Crystal, Symmetry, System, Theory, Remark, Electron effective mass [m_e]
GeBiSbSe4, R3m, -, rev-vdW-DF2, doubtful: the gap is so narrow that the bands may be inverted, 0.17
ZnCd2F2Br4, Pmmm, -, LDA, -, 0.25
Ba4SnZr5O15, Cmmm, -, PBE, -, 0.89
ordered MoS0.5Se1.5, P3m1, ε_biax = +2% in the (0001) plane, GFN1-xTB (tight binding), doubtful: it relaxed to a cell whose proportions differ from the given one's by over 8%, 0.88
B3NP2, P3m1, "+1.5% uniaxial strain along [11-20], other dimensions held", PBE, -, 0.29
Al6N5P, Cm, ε_biax = -2% in the (001) plane, r2SCAN, -, 0.29
Ge4S2SeTe, Pm, -, LDA, doubtful, 0.29
In2ScAlN4, Pm, +1% biaxial strain in the (100) plane, PBEsol, -, 0.15